DFT results

With HSE06, we obtain for the (11-20) CaCu2Si surface (space group R-3m, rhombohedral) (8.1 Å film) a density of states within about 0.2 eV of the Fermi energy of 0.287 states/eV per atom. With HSE12s, we obtain for Co2Pt3 (space group I4/mmm, tetragonal) a theoretical bandgap of 0.00 eV. With mTASK, we obtain for a (100) surface slab of SrTiN2 (about 10 Å thick, with Ge for the outermost Ti) an ionization potential (IP) of 3.49 eV. With PBEsol, we obtain for the (100) Mo2N surface (space group Pmmn, orthorhombic) (7.2 Å film) a specific surface energy of 2.96 J/m2. Calculations on Sn3Cu2Ag (space group R-3c) with HSE06 yield a density of states within about 0.4 eV of the Fermi energy of 0.303 states/eV per atom and a SnCu–SnAg mixing energy (P63/mmc endmembers as reference) of 21.51 meV/atom. With PBEsol, we obtain for the (010) YSbS3 surface (space group P2_1/m, monoclinic) (6.1 Å film) an EA of 4.49 eV. Calculations on the (001) HfGaAl surface (space group P4/nmm, tetragonal) (14.0 Å film) with PBEsol yield a specific surface energy of 1.72 J/m2. Calculations on the (010) surface of Ta11Nb (space group Cmmm) (13.9 Å film) with HSE06 yield a workfunction of 4.93 eV. With PBEsol+DMFT, we obtain for TiSSe (space group Cmc21) a highest long-lived on-site d-electron moment in the paramagnetic (PM) phase of 0.037 μ_B, a largest instantaneous d-shell magnetic moment of 1.458 μ_B and a quasiparticle mass enhancement 1/Z of 1.093. Calculations on BaSrCaRuO6 (space group F-43m) with r2SCAN+D3(BJ) (remark: not the ground state) yield a net magnetic moment μ of 0.20 μB per atom. Calculations on the (010) AgZnGaTe3 surface (space group Cm, monoclinic) (10.8 Å film) with PBEsol yield a specific surface energy of 0.28 J/m2. Calculations on Zr3Fe4In (space group C2/m, monoclinic) with HSEsol yield a theoretical bandgap of 0.00 eV. With optB88-vdW, we obtain for Pb2CdS2Se (space group P1) (remark: doubtful) a reciprocal of the direction-averaged inverse hole effective mass of 0.478 m₀. With r2SCAN0, we obtain for Zr substituting for Cu in 2H-CuAlO2 (space group P63/mmc) (1 in 8) (remark: doubtful: the moment doesn't fit the electron count, so bands are partly filled on this k-mesh) a theoretical max. energy gap near EF of 0.700 eV, a theoretical E_LUMO − E_HOMO of 0.000 eV, a total spin moment ms of the cell of 1.221 μ_B and a highest spin moment of any atom of 0.397 μ_B. With r2SCAN+D3(BJ), we obtain for the point defect Sn_Ga (site 3 of 3) in Mg2AgGa8 (space group Cmmm, orthorhombic) (1 in 24) a density of states within about 0.4 eV of the Fermi energy of 0.331 states/eV per atom. With BLYP, we obtain for the point defect Os_Ru (site 2 of 3) in Sr6Ru3O14 (space group P3, trigonal) (1 in 6) (remark: not the ground state) a density of states within about 0.4 eV of the Fermi energy of 0.335 states/eV per atom, a spin polarization near EF of -20.92 %, a total spin moment ms of the cell of 11.95 μ_B and a highest spin moment of any atom of 1.792 μ_B. With r2SCAN, we obtain for a neutral In vacancy (site 1 of 2) in Y3Sc2In3N8 (space group C2/m) (32-atom cell) a total spin moment ms of the cell of 2.937 μ_B and a highest spin moment of any atom of 0.443 μ_B. Calculations on CrCoNiPt (space group Pmmm) with PBEsol (remark: doubtful) yield an isotropic Poisson ratio (VRH) of 0.252, a longitudinal acoustic velocity (polycrystalline average) of 5.661 km s⁻¹, a polycrystalline shear wave velocity of 3.260 km s⁻¹ and an elastic Debye temperature θD of 471.7 K. With vdW-DF-cx, we obtain for the (010) HgZn4S3Se2 surface (space group Imm2, orthorhombic) (7.9 Å film) an ionization potential (IP) of 5.70 eV. With PBEsol, we obtain for a neutral Hg vacancy in CdHgGeSe4 (space group I-4) (35-atom cell, from the pure elements) an E_f of 2.31 eV. With HSE06, we obtain for S substituting for Cl (site 2 of 3) in RbCl3 (space group P-1) (1 in 18) a lattice parameter a of 6.240 Å, a unit cell dimension b of 7.118 Å, a c-axis length of 8.699 Å, a ⟨dNN⟩ (dopant site, 2-fold coordination) of 2.258 Å and a relative change in volume per atom of 0.162 %. With HSE06, we obtain for the point defect Au_Mg (site 2 of 5) in Mg15Mn (space group P-6m2, hexagonal) (1 in 30) (remark: doubtful) a total spin moment ms of the cell of 8.239 μ_B. With PBEsol, we obtain for Ba3Be3AsP2H3 (space group R3, rhombohedral) a mean atomic volume of 17.2 Å^3/atom. With PET-OMat-S (machine-learned potential), we obtain for MgTl2SiTe2Se2 (space group C2, monoclinic) a bulk modulus K of 14 GPa. Calculations on a (110) surface slab of TaPd2Zn (about 8 Å thick, with Co for the outermost Pd) with HSE06 (remark: doubtful) yield a workfunction of 4.35 eV. With PBEsol, we obtain for a (0001) surface slab of Sc4Co2Au (about 14 Å thick (on the ordered crystal's own axes), with Y for the outermost Sc) a workfunction of 2.43 eV. Calculations on the neutral point defect Ca_Sr in SrCa2Ir (space group Cmcm, orthorhombic) (24-atom cell) with PBEsol yield a density of states within about 0.4 eV of the Fermi energy of 0.516 states/eV per atom. With PBEsol, we obtain for the point defect Si_Ga (6-fold site) in Ca3Cu2Ga9 (space group Immm, orthorhombic) (5.56% Si) a density of states within about 0.4 eV of the Fermi energy of 0.304 states/eV per atom. Calculations on the (10-11) La2Pd6Sn surface (space group P-3m1, trigonal) (11.6 Å film) with r2SCAN+D3(BJ)-ATM yield a density of states within about 0.2 eV of the Fermi energy of 0.515 states/eV per atom. With PBEsol, we obtain for the (0001) surface of Pt3Pd (space group P63/mmc) (7.0 Å film) a workfunction of 5.84 eV. With r2SCAN, we obtain for BaPtTeO6 (space group P312, trigonal) an effective mass of electrons of 1.45 m₀. Calculations on the (100) ZrWSi surface (space group Pnma, orthorhombic) (10.4 Å film) with r2SCAN yield a workfunction of 3.12 eV.